DFT results

LaPrNd2O4Se3 [Amm2] was studied in DFT (r2SCAN), where its CBM effective mass equals 0.27 m₀.
Within r2SCAN+U, VSbF5 [C2/c] is found to have a CBM effective mass of 2.60 m₀.
Within r2SCAN+rVV10, F2 I2 K2 Pb1 [I4/mmm] is found to have a CBM effective mass of 0.76 m₀.
Within r2SCAN+rVV10, C9H16B9NO [P-1] is found to have a CBM effective mass of 15.00 m₀.
Within r2SCAN+rVV10, C10H8Cl3NOS [P-1] is found to have a CBM effective mass of 3.50 m₀.
I6 In2 Na1 Pu1 [R3] was studied in r2SCAN+rVV10, where its CBM effective mass equals 20.00 m₀.
Within r2SCAN+rVV10, H1 In1 Sn1 Sr1 [P3m1] is found to have a CBM effective mass of 0.23 m₀.
Li2SrPuCl8 [P2/m] was studied in r2SCAN+rVV10, where its CBM effective mass equals 8.90 m₀.
F6 Sn2 V1 [C2/m] was studied in r2SCAN+U+rVV10, where its CBM effective mass equals 0.85 m₀.
Ga2 Mg3 Se6 [R3] was studied in r2SCAN+rVV10, where its CBM effective mass equals 0.27 m₀.
Within r2SCAN+U, Cr1 O4 Ti1 [P2/c] is found to have a CBM effective mass of 2.20 m₀.
C12H14N10O [P-1] was studied in r2SCAN+rVV10, where its CBM effective mass equals 3.90 m₀.